Simulation summary

## polar o-phase (Pca21) Hf0.5Zr0.5O2 (001) layer between two grounded Si-terminated CoSi2 (001) contacts, 8 cation planes thick, ordered alloy, fluorite-type CoSi2 strained to fit the film, abrupt single-domain model, polarization counted from cubic fluorite, with 1/2 O added for each outermost cation at its top interface, polarized away from the top interface
TASK on r2SCAN+rVV10 geometries results
remark: not checked against measurements; the electrode is strained by up to 5.1%
Δ(E_CBM − E_F) at the top interface relative to the stoichiometric termination: 1.14 eV

## the reaction CH3N(C)CHCO* → CH3N(C)CH* + CO* on Co(0001)
rev-vdW-DF2 results
remark: this method missed its lab check
E_a from the adsorbed reactant: 0.65 eV